DFT-r2SCAN gives BaIr2P2 (I4/mmm) a highest Γ-point phonon frequency without LO–TO splitting of 434 1/cm, a min. optical phonon freq. of 74 1/cm and a root-mean-square vibrational frequency of 226 1/cm.